Computed values

A neutral Pd interstitial in CaSc2Pd2 [P4/mbm] (30-atom cell) was studied in PBEsol, where its density of states within about 0.4 eV of the Fermi energy equals 0.797 states/eV per atom. A neutral Al vacancy defect in cubic Ti₆Al₂N [Fm3̄m] (36-atom cell) was studied in r²SCAN, where its density of states within about 0.4 eV of the Fermi energy equals 1.028 states/eV per atom.